First-principles data

Crystal & Case & Method & Remark & Energy relative to Ab Bc stacking at -2 V/nm [meV per unit cell] & Energy relative to Ab Bc stacking at -1 V/nm [meV per unit cell] & Energy relative to Ab Bc stacking at -0.4 V/nm [meV per unit cell] & Energy relative to Ab Bc stacking at 0 V/nm [meV per unit cell] & Energy relative to Ab Bc stacking at 0.4 V/nm [meV per unit cell] & Energy relative to Ab Bc stacking at 1 V/nm [meV per unit cell] \\
\hline
parallel bilayer of BN midway between Ab Bc and Ab Ca stacking & anions in capital letters, lowest plane first, electric field D/ε0 applied along the stacking axis, positive bottom to top, atoms not allowed to move & r²SCAN+rVV10 & not checked against measurements & 3.83 & 4.18 & 4.38 & 4.52 & 4.66 & 4.86 \\